Compound & Symmetry & System & Method & Remark & Result & expt. \\
\hline
TiTcO$_4$ & P1 & - & r2SCAN+U & - & calculated band gap 1.12 eV & - \\
SmAlSF$_4$ & C2/m & - & r2SCAN+rVV10 & - & average volume per atom 13.9 Å³ per atom & - \\
GaAlBN3 & Cc & - & DFT (r2SCAN) & - & average volume per atom 9.0 Å³ per atom & - \\
Nb$_3$Mo$_2$C & P4/nmm & non-spin-polarized & DFT (r2SCAN) & - & E$_f$ -0.30 eV atom⁻¹ & - \\
GaSb3O6 & P63/mcm & - & r2SCAN+rVV10 & - & E$_f$ -1.40 eV atom⁻¹ & - \\
LiAlGe$_2$As$_4$ & I$\bar{4}$ & - & r2SCAN+rVV10 & - & average volume per atom 22.5 Å³ per atom & - \\
pre-perovskite PbTiO3 & I4/m & - & r2SCAN+rVV10 & - & calculated band gap 2.58 eV & - \\
LiBaSr2Sc2GaAs2O5 & I-4m2 & light: sun, lifetime: 1, gap: HSE06, bands: semilocal & AMSET (on r2SCAN's bands) & - & electron mobility in the cell 35.4 cm² V⁻¹ s⁻¹; hole drift mobility in the PV cell 14.4 cm² V⁻¹ s⁻¹ & - \\
Re(NH3)2O(OH)2·2H2O & P-1 & - & HSE06+D3 & the magnetic order is undecided & net spin moment 0.05 Bohr magnetons per atom & - \\
As$_2$Te$_3$ (diarsenic tritelluride) & R3c & - & hybrid DFT (HSE06) & - & calculated band gap 1.58 eV & As2Te3 (C2/m): band gap = 1.0 eV (298 K) \\
Y$_2$HfSi & P4/mbm & - & DFT (r2SCAN) & - & average volume per atom 25.6 Å³ per atom & - \\
(201) CaMgAg$_2$Bi$_2$ surface & P2$_1$/m & - & r2SCAN+rVV10 & - & surface energy σ 0.70 J/m^2 & - \\
Hf$_3$Cr$_3$Si$_3$H$_2$ & Pmmn & u: 5.7, double counting: fixed, bands: r2scan, kelvin: 600 & r2SCAN+DMFT at 600 K with U = 5.7 eV and a fixed double counting, paramagnetic & - & calculated paramagnetic-phase band gap from dynamical mean-field theory 0.0 eV; largest PM-state long-lived site magnetic moment along one axis calculated with DMFT 0.87 μ_B; maximum instantaneous local moment along a single axis (DMFT) 2.10 μ_B & - \\
TaSbAs & C2/m & (20-1) surface & DFT (r2SCAN) & - & workfunction 4.85 eV & - \\
Be$_3$B$_{14}$ & R3m & - & SCAN & the magnetic order is undecided & net spin moment 0.03 Bohr magnetons per atom & - \\
BiCu$_4$O$_3$ & P$\bar{1}$ & - & r2SCAN+rVV10 & - & largest atomic magnetic moment 0.60 μ_B; J$_s$ 0.00 T; magnitude of the spin polarization at the Fermi level 0.00 %; E(lowest non-FM order) − E(FM) -19 meV per magnetic atom & - \\
Nb$_2$S$_5$ & Pmma & - & r2SCAN+rVV10 & - & calculated density 4.14 g/cm³; ΔE vs. competing phases 23 meV atom⁻¹; E$_{coh}$ 5.19 eV atom⁻¹; electronic DOS g(E$_F$) 0.24 per eV per atom & - \\
Sc$_4$MnRh$_6$Si$_6$ & Im$\bar{3}$m & - & DFT (r2SCAN) & - & G 89 GPa; tensile modulus 218 GPa & - \\
Cs8TeSe3 & I4/mmm & - & DFT (r2SCAN) & - & net spin moment 0.00 Bohr magnetons per atom & - \\
Fe$_3$S$_2$I$_5$ & I$\bar{4}$ & - & r2SCAN+U+rVV10, by a search for non-collinear orders & - & total magnetization from a noncollinear calculation 0.00 μB per formula unit & - \\
CaCuZnMnSe4 & #160 & - & DFT (r2SCAN) & - & average volume per atom 22.6 Å³ per atom & - \\
GaTi4N3 & P63/mmc & (10-10) surface & DFT (r2SCAN) & - & workfunction 3.36 eV & - \\
ordered Cs$_2$Te$_{0.5}$S$_{0.5}$ & I$\bar{4}$m2 & - & r2SCAN+rVV10 & - & calculated density 2.64 g/cm³; ΔE vs. competing phases 211 meV atom⁻¹; E$_{coh}$ 2.51 eV atom⁻¹ & - \\
Li$_3$MoN$_3$ & Cc & - & r2SCANh & - & calculated lowest direct bandgap 3.45 eV; calculated density 3.25 g/cm³; ΔE vs. competing phases 81 meV atom⁻¹ & - \\
RbN & C2/m & - & DFT (r2SCAN) & - & largest atomic magnetic moment 0.28 μ_B; J$_s$ 0.00 T; E(lowest non-FM order) − E(FM) -9 meV per magnetic atom & - \\
VSe2 & Pa-3 & - & r2SCAN+D4 & - & largest atomic magnetic moment 2.41 μ_B; J$_s$ 0.58 T; E(lowest non-FM order) − E(FM) 16 meV per magnetic atom & - \\
(100) BaIrGe$_3$ surface & I4mm & - & DFT (r2SCAN) & - & surface energy σ 0.86 J/m^2 & - \\
Zr$_2$MoO$_7$ & P2$_1$/c & - & r2SCAN+rVV10 & - & average volume per atom 12.0 Å³ per atom & - \\
ZrSnSe3 & Pnma & - & DFT (r2SCAN) & - & average volume per atom 28.4 Å³ per atom & - \\
AlSi$_4$C$_4$N & R3m & - & DFT (r2SCAN) & - & G 182 GPa; tensile modulus 429 GPa & - \\
Fe$_2$AlO$_4$ spinel & - & - & r2SCAN+U & - & average volume per atom 10.2 Å³ per atom & - \\
CuNi2CrO6 & P21/m & - & r2SCAN+U & - & average volume per atom 10.5 Å³ per atom & - \\